Formula	Space group	Functional	Remark	Formation energy [eV per atom]
MgAgAs	P4/nmm	r2SCAN	-	-0.35
Cd8Se3Te5	P3m1	BLYP	doubtful: it includes the strain energy of another functional's geometry	-0.54
GaAl3N2P2	P3m1	vdW-DF2	-	-0.67
RbIrS2	P-3m1	PBEsol	-	-0.73